Simulation summary

## monoclinic Bi2MnF8 (C2/m, No. 12)
r2SCAN+U results
site-averaged Mn spin moment (incl. induced contributions): 5 Bohr magnetons

## orthorhombic EuZn2Si2O7 (Cmcm, No. 63)
DFT (r2SCAN) results
volume per atom: 13.3 Å^3/atom